Calculated properties

bare Mo(110) slab, intact adsorbed Hf(NMe2)4, surface coverage 0.89 nm⁻² by r2SCAN on r2SCAN+rVV10 geometries -> work function with the adsorbate present 3.00 eV
bare Ir(111) slab, intact adsorbed pyridine, surface coverage 0.98 nm⁻² by r2SCAN on r2SCAN+rVV10 geometries -> work function with the adsorbate present 4.63 eV
Ru(0001)-p(2×2)-O (θ = 1/4, hcp sites), intact adsorbed B2H6, surface coverage 0.99 nm⁻² by r2SCAN on r2SCAN+rVV10 geometries (remark: at best metastable, as a reacted form is lower) -> work function with the adsorbate present 4.89 eV
bare RuAl(110), intact adsorbed TiF4, coverage 1.00 per nm² by r2SCAN on r2SCAN+rVV10 geometries -> work function with the adsorbate present 5.36 eV